DFT results

According to r²SCAN, SnC in P-6m2 has an atomic volume of 14 A^3/atom.
According to PBEsol, Cu2InGaO4 in P-3m1 (uniaxially strained by +2% along [0001]) has an atomic volume of 12 A^3/atom.
According to LDA, In4BrClI2 in Cm (under 1.5 GPa) has an atomic volume of 29 A^3/atom.
According to PBEsol, WTaCN in Pm (+4.5% equibiaxial strain in (001)) has an atomic volume of 11 A^3/atom.
At the PET-OMat-S (machine-learned potential) level, Ba3Mo2O7 in I4/mmm shows an atomic volume of 16 A^3/atom.
At the rVV10 level, SnGe7SSe7 in Pm (-0.75% uniaxial strain along [001]) shows an atomic volume of 25 A^3/atom.
At the PBE level, Li2Ni3NbO8 in P63mc (-3% equibiaxial strain in (0001)) shows an atomic volume of 10 A^3/atom.
According to r²SCAN, In4Ga3As7 in R3m (-3% equibiaxial strain in (0001)) has an atomic volume of 25 A^3/atom.
At the PET-OMat-S (machine-learned potential) level, bismuth antimonide (BiSb) in R3m shows an atomic volume of 34 A^3/atom.
According to r²SCAN, InGaPAs in P3m1 (-1.2% equibiaxial strain in (0001)) has an atomic volume of 24 A^3/atom.
At the PBE level, BaTiO2S in Pm shows an atomic volume of 19 A^3/atom.
According to rev-vdW-DF2, Mg3GeO4 in Cm has an atomic volume of 11 A^3/atom.
At the SevenNet-0 (machine-learned potential) level, Nb2MnCoSb2 in R3m (uniaxially strained by +1.5% along [11-20]) shows an atomic volume of 18 A^3/atom.
According to PBEsol, HfZrSe4 in R-3m has an atomic volume of 21 A^3/atom.
At the GFN1-xTB (tight binding) level, Ga3InN4 in Cm shows an atomic volume of 14 A^3/atom.
According to PET-MAD-S 1.6 (machine-learned potential), Ir2ZnSi2 in P-3m1 (+1% biaxial strain in the (0001) plane) has an atomic volume of 15 A^3/atom.